crystal  symmetry  theory  result
Ta4WGeB2  I4/mcm  DFT (r2SCAN)  interband ε2 (3 eV) 15; interband ε2 (5 eV) 12
Y2NbIr4Si3  P-4m2  DFT (r2SCAN)  interband ε2 (3 eV) 18; interband ε2 (5 eV) 11
Pd8Cu2Se  Immm  DFT (r2SCAN)  interband ε2 (3 eV) 11; interband ε2 (5 eV) 5.3
SrAg2P2  I4/mmm  DFT (r2SCAN)  interband ε2 (0.5 eV) 11; interband ε2 (0.75 eV) 10; interband ε2 (1 eV) 10; interband ε2 (1.25 eV) 9.5; interband ε2 (1.5 eV) 9.2; interband ε2 (2 eV) 11